DFT results

When C on Si's site in β-Si3N4 (P63/m) (charge -2) is calculated with r2SCAN, the Bader effective charge of an individual N atom at a distance of 2.9 Å from the defect center is -2.31 e, the Bader effective charge of an individual Si atom at a distance of 2.9 Å from the defect center is 3.07 e, the Si Bader charge averaged over 2 atoms located 3.1 Å from the center of the defect is 3.06 e, the Bader effective charge of an individual Si atom at a distance of 3.4 Å from the defect center is 3.08 e, the Bader effective charge of an individual N atom at a distance of 3.4 Å from the defect center is -2.31 e and the Bader effective charge of an individual Si atom at a distance of 3.7 Å from the defect center is 3.08 e.